## Pd4GeSi (P4/mmm, no. 123)
PBEsol+DMFT results
largest persistent d-electron local moment in the paramagnet: 0.013 Bohr magnetons
largest instantaneous d-electron local moment: 0.757 Bohr magnetons
effective mass enhancement: 1.022

## ilmenite-type CuVO3 (R-3, no. 148)
r²SCAN results
ΔEf: -1.96 eV atom⁻¹